Calculated properties

We ran r2SCAN on La4Ge3S12 (R3c) (at 300 K) and found that its cubic-to-harmonic force ratio in percent at classical thermal displacements is 17, its percentage share of four-phonon interactions in the scattering of heat-conducting phonons is 21 and its coherence contribution to lattice thermal conductivity in percent is 42.
When CrO6Sc3 (R-3) (at a temperature of 300 K) is calculated with r2SCAN+U, the cubic-to-harmonic force ratio in percent at classical thermal displacements is 13, the percentage share of four-phonon interactions in the scattering of heat-conducting phonons is 2 and the coherence contribution to lattice thermal conductivity in percent is 4.
When O8P2SbV (P21/m) (at a temperature of 600 K) is calculated with r2SCAN+U, the cubic-to-harmonic force ratio in percent at classical thermal displacements is 19, the percentage share of four-phonon interactions in the scattering of heat-conducting phonons is 23 and the coherence contribution to lattice thermal conductivity in percent is 26.
When BCuSSe (I212121) (at a temperature of 300 K) is calculated with r2SCAN, the cubic-to-harmonic force ratio in percent at classical thermal displacements is 16, the percentage share of four-phonon interactions in the scattering of heat-conducting phonons is 7 and the coherence contribution to lattice thermal conductivity in percent is 2.
We ran r2SCAN+rVV10 on germanium monosulfide (GeS) (P3m1) (at a temperature of 300 K) and found that its cubic-to-harmonic force ratio in percent at classical thermal displacements is 17, its percentage share of four-phonon interactions in the scattering of heat-conducting phonons is 10 and its coherence contribution to lattice thermal conductivity in percent is 0.00.
When Ba2NiS5Zr (Cmc21) (at a temperature of 600 K) is calculated with r2SCAN+rVV10, the cubic-to-harmonic force ratio in percent at classical thermal displacements is 28, the percentage share of four-phonon interactions in the scattering of heat-conducting phonons is 19 and the coherence contribution to lattice thermal conductivity in percent is 24.
When CaIrO3 (Pnma) (at 600 K) is calculated with r2SCAN, the cubic-to-harmonic force ratio in percent at classical thermal displacements is 24, the percentage share of four-phonon interactions in the scattering of heat-conducting phonons is 17 and the coherence contribution to lattice thermal conductivity in percent is 13.
We ran r2SCAN on SnV3 (Pm-3n) (at a temperature of 600 K) and found that its cubic-to-harmonic force ratio in percent at classical thermal displacements is 20, its percentage share of four-phonon interactions in the scattering of heat-conducting phonons is 7 and its coherence contribution to lattice thermal conductivity in percent is 4.
When INZn2 (Pnma) (at a temperature of 300 K) is calculated with r2SCAN, the cubic-to-harmonic force ratio in percent at classical thermal displacements is 17, the percentage share of four-phonon interactions in the scattering of heat-conducting phonons is 33 and the coherence contribution to lattice thermal conductivity in percent is 16.
When Sr5Ga2N4 (Cmce) (at 600 K) is calculated with r2SCAN, the cubic-to-harmonic force ratio in percent at classical thermal displacements is 30, the percentage share of four-phonon interactions in the scattering of heat-conducting phonons is 17 and the coherence contribution to lattice thermal conductivity in percent is 20.
When half-Heusler VCoSn (F-43m) (at 600 K) is calculated with r2SCAN, the cubic-to-harmonic force ratio in percent at classical thermal displacements is 20, the percentage share of four-phonon interactions in the scattering of heat-conducting phonons is 15 and the coherence contribution to lattice thermal conductivity in percent is 2.
We ran r2SCAN on Al2O9Sr3W (P-3m1) (at a temperature of 600 K) and found that its cubic-to-harmonic force ratio in percent at classical thermal displacements is 18, its percentage share of four-phonon interactions in the scattering of heat-conducting phonons is 13 and its coherence contribution to lattice thermal conductivity in percent is 24.
When SrInAsO (P63mc) (at 300 K) is calculated with r2SCAN, the cubic-to-harmonic force ratio in percent at classical thermal displacements is 20, the percentage share of four-phonon interactions in the scattering of heat-conducting phonons is 10 and the coherence contribution to lattice thermal conductivity in percent is 1.
We ran r2SCAN on O12Sc6Te (R-3) (at a temperature of 600 K) and found that its cubic-to-harmonic force ratio in percent at classical thermal displacements is 19, its percentage share of four-phonon interactions in the scattering of heat-conducting phonons is 18 and its coherence contribution to lattice thermal conductivity in percent is 26.
When Gd2GeO5 (C2/c) (at a temperature of 600 K) is calculated with r2SCAN, the cubic-to-harmonic force ratio in percent at classical thermal displacements is 22, the percentage share of four-phonon interactions in the scattering of heat-conducting phonons is 20 and the coherence contribution to lattice thermal conductivity in percent is 37.
We ran r2SCAN on MgBeSn2P4 (I-4) (at 300 K) and found that its cubic-to-harmonic force ratio in percent at classical thermal displacements is 17, its percentage share of four-phonon interactions in the scattering of heat-conducting phonons is 6 and its coherence contribution to lattice thermal conductivity in percent is 0.00.
We ran r2SCAN+U on rock-salt nickel oxide (at a temperature of 300 K) and found that its cubic-to-harmonic force ratio in percent at classical thermal displacements is 17, its percentage share of four-phonon interactions in the scattering of heat-conducting phonons is 10 and its coherence contribution to lattice thermal conductivity in percent is 0.00.
When FPrS (P4/nmm) (at a temperature of 300 K) is calculated with r2SCAN, the cubic-to-harmonic force ratio in percent at classical thermal displacements is 15, the percentage share of four-phonon interactions in the scattering of heat-conducting phonons is 4 and the coherence contribution to lattice thermal conductivity in percent is 3.
When ilmenite-type lithium metaarsenate (R-3) (at a temperature of 600 K) is calculated with r2SCAN, the cubic-to-harmonic force ratio in percent at classical thermal displacements is 16, the percentage share of four-phonon interactions in the scattering of heat-conducting phonons is 12 and the coherence contribution to lattice thermal conductivity in percent is 8.
When Zn4MnS5 (P3m1) (at 300 K) is calculated with r2SCAN, the cubic-to-harmonic force ratio in percent at classical thermal displacements is 21 and the percentage share of four-phonon interactions in the scattering of heat-conducting phonons is 28.
We ran r2SCAN on Be2SSe (I-42d) (at a temperature of 600 K) and found that its cubic-to-harmonic force ratio in percent at classical thermal displacements is 22, its percentage share of four-phonon interactions in the scattering of heat-conducting phonons is 9 and its coherence contribution to lattice thermal conductivity in percent is 1.
We ran r2SCAN on GeO6Ta2 (Cc) (at a temperature of 300 K) and found that its cubic-to-harmonic force ratio in percent at classical thermal displacements is 14, its percentage share of four-phonon interactions in the scattering of heat-conducting phonons is 4 and its coherence contribution to lattice thermal conductivity in percent is 9.
We ran r2SCAN on As2Ca2Zn (Cmc21) (at a temperature of 300 K) and found that its cubic-to-harmonic force ratio in percent at classical thermal displacements is 18, its percentage share of four-phonon interactions in the scattering of heat-conducting phonons is 6 and its coherence contribution to lattice thermal conductivity in percent is 7.
We ran r2SCAN on ZnBeSe2 (I-42d) (at 300 K) and found that its cubic-to-harmonic force ratio in percent at classical thermal displacements is 18, its percentage share of four-phonon interactions in the scattering of heat-conducting phonons is 8 and its coherence contribution to lattice thermal conductivity in percent is 1.
When defect chalcopyrite mercury gallium telluride (I-4) (at a temperature of 600 K) is calculated with r2SCAN+rVV10, the cubic-to-harmonic force ratio in percent at classical thermal displacements is 29, the percentage share of four-phonon interactions in the scattering of heat-conducting phonons is 21 and the coherence contribution to lattice thermal conductivity in percent is 8.
When Ca2MoF8 (C2/m) (at 300 K) is calculated with r2SCAN+U, the cubic-to-harmonic force ratio in percent at classical thermal displacements is 18, the percentage share of four-phonon interactions in the scattering of heat-conducting phonons is 10 and the coherence contribution to lattice thermal conductivity in percent is 18.
We ran r2SCAN on rock-salt manganese mononitride (at a temperature of 300 K) and found that its cubic-to-harmonic force ratio in percent at classical thermal displacements is 17, its percentage share of four-phonon interactions in the scattering of heat-conducting phonons is 5 and its coherence contribution to lattice thermal conductivity in percent is 1.
When HgMg2S3 (Fdd2) (at a temperature of 300 K) is calculated with r2SCAN, the cubic-to-harmonic force ratio in percent at classical thermal displacements is 24 and the percentage share of four-phonon interactions in the scattering of heat-conducting phonons is 22.
We ran r2SCAN+rVV10 on beta-hafnium nitride bromide (at a temperature of 300 K) and found that its cubic-to-harmonic force ratio in percent at classical thermal displacements is 13, its percentage share of four-phonon interactions in the scattering of heat-conducting phonons is 8 and its coherence contribution to lattice thermal conductivity in percent is 0.00.
We ran r2SCAN on As4HfPd4TiZr (Pm) (at a temperature of 600 K) and found that its cubic-to-harmonic force ratio in percent at classical thermal displacements is 27, its percentage share of four-phonon interactions in the scattering of heat-conducting phonons is 8 and its coherence contribution to lattice thermal conductivity in percent is 12.
When Cr2O11P3 (C2/c) (at a temperature of 300 K) is calculated with r2SCAN+U, the cubic-to-harmonic force ratio in percent at classical thermal displacements is 14, the percentage share of four-phonon interactions in the scattering of heat-conducting phonons is 21 and the coherence contribution to lattice thermal conductivity in percent is 8.
We ran r2SCAN+U on BiNiIn2O6 (R3) (at 300 K) and found that its cubic-to-harmonic force ratio in percent at classical thermal displacements is 18, its percentage share of four-phonon interactions in the scattering of heat-conducting phonons is 4 and its coherence contribution to lattice thermal conductivity in percent is 10.